Compound; System; Method; Remark; Result
single gas-phase pair of neutral Tc and Re atoms; energies in the center-of-mass system, collision at zero impact parameter, lowest state found; scalar-relativistic PBE0; not checked against measurements; "apsis of the collision at 300 eV 0.942 Å; apsis of the collision at 1000 eV 0.717 Å; apsis of the collision at 3000 eV 0.528 Å"
single gas-phase pair of neutral Hf and Hg atoms; energies in the center-of-mass system, collision at zero impact parameter, lowest state found; scalar-relativistic Hartree-Fock; not checked against measurements; "apsis of the collision at 1000 eV 0.772 Å; apsis of the collision at 3000 eV 0.585 Å"
single gas-phase pair of neutral V and Co atoms; energies in the center-of-mass system, collision at zero impact parameter, lowest state found; scalar-relativistic CCSD(T); not checked against measurements; "apsis of the collision at 100 eV 0.891 Å; apsis of the collision at 300 eV 0.694 Å; apsis of the collision at 1000 eV 0.511 Å"
single gas-phase pair of neutral Sc and Ba atoms; energies in the center-of-mass system, collision at zero impact parameter, lowest state found; scalar-relativistic CCSD(T); "not checked against measurements; less sure, as one determinant describes the pair poorly"; "apsis of the collision at 1 eV 2.528 Å; apsis of the collision at 3 eV 2.170 Å; apsis of the collision at 10 eV 1.814 Å"